Computed values

crystal; symmetry; functional; cell parameter a [Å]; unit-cell parameter c [Å]; ρ [g/cm³]; mean nearest-neighbour distance [Å]
trigonal Sn6GeSi5; P3m1; r2SCAN; 4.235; 21.14; 4.680; 2.541